First-principles data

Compound	Symmetry	System	Theory	Remark	Result
Ba$_{2}$La$_{2}$Bi$_{3}$ intermetallic	I2$_{1}$3	(100) surface, terminated at a different atomic plane	PBE	-	specific surface energy 0.57 J/m^2
As1 Se2 Tl1	P2$_{1}$	-	HSE06	-	computed smallest direct gap 1.82 eV
Ra$_{2}$Pd$_{2}$PtTl intermetallic	Cm	-	r2SCAN	-	ΔE vs. competing phases 66 meV/atom; density of states at the Fermi level 0.37 per eV per atom
InOCl	P4/nmm	-	r2SCAN+rVV10	-	ΔH$_{f}$ -1.57 eV atom⁻¹
Ra3SbN	Pm-3m	-	r2SCAN+rVV10	-	net magnetization 0.00 Bohr magnetons per atom
As1 La1 Ni1 O1 (102)	P4/nmm	NM calculation	PBE	perhaps lowered by a distortion	specific surface energy 1.77 J/m^2
SiO$_{2}$ molecular sieve with the ATO structure at 3.4 bar and 313 K	-	10% CF$_{4}$/N$_{2}$ mixture, pressure swing down to 0.02 bar	PBE-D4	-	working capacity ΔN 0.490 mmol/g; percentage released 70.4 %
lutetium indium sulfide (LuInS$_{3}$)	R$\bar{3}$	-	HSE06	-	computed smallest direct gap 3.03 eV; mass per unit volume 5.57 g/cm³; ΔE vs. competing phases 44 meV/atom